Simulation summary

| compound | symmetry | case | functional | remark | result |
|---|---|---|---|---|---|
| NaGaSi$_2$O$_6$ | P4$_3$2$_1$2, #96 | sodium self-interstitial | r2SCAN meta-GGA | - | binding energy for single-Na insertion -0.88 eV; relaxation volume Ω$_{rel}$ of an interstitial sodium atom 22.1 Å^3; insertion voltage for a single Na atom -0.88 V; change in total cell magnetisation on addition of one sodium atom 0.00 Bohr magnetons; insertion voltage of the first Na atom -0.88 V |
| sodium magnesium phosphate (NaMgPO$_4$) | Pnma, #62 | sodium self-interstitial | r2SCAN meta-GGA | - | binding energy for single-Na insertion -2.57 eV; insertion voltage for a single Na atom -2.57 V; relaxation volume Ω$_{rel}$ of an interstitial sodium atom 92.8 Å^3; change in total cell magnetisation on addition of one sodium atom 0.00 Bohr magnetons |
| Na$_2$CaAl$_2$SiO$_4$(PO$_4$)$_2$ | Ibca, #73 | sodium self-interstitial | r2SCAN meta-GGA | - | binding energy for single-Na insertion -4.66 eV; relaxation volume Ω$_{rel}$ of an interstitial sodium atom 15.9 Å^3; insertion voltage for a single Na atom -4.66 V; change in total cell magnetisation on addition of one sodium atom 0.00 Bohr magnetons; insertion voltage of the first Na atom -4.66 V |
| NaLa$_2$SbO$_6$ | P2$_1$/c, #14 | sodium self-interstitial | r2SCAN meta-GGA | - | binding energy for single-Na insertion -1.98 eV; insertion voltage for a single Na atom -1.98 V; relaxation volume Ω$_{rel}$ of an interstitial sodium atom 30.6 Å^3; change in total cell magnetisation on addition of one sodium atom 0.00 Bohr magnetons |
| barium hexafluoroplumbate (BaPbF$_6$) | R$\bar{3}$, #148 | interstitial sodium atom | r2SCAN meta-GGA | may include the filling of a band | binding energy for single-Na insertion 2.05 eV; insertion voltage for a single Na atom 2.05 V |
| Na$_2$Ga$_2$ThSi$_3$O$_{12}$ | I4$_1$/acd, #142 | sodium self-interstitial | r2SCAN meta-GGA | - | binding energy for single-Na insertion -2.95 eV; insertion voltage for a single Na atom -2.95 V; relaxation volume Ω$_{rel}$ of an interstitial sodium atom 17.7 Å^3; change in total cell magnetisation on addition of one sodium atom 0.89 Bohr magnetons; insertion voltage of the first Na atom -2.95 V |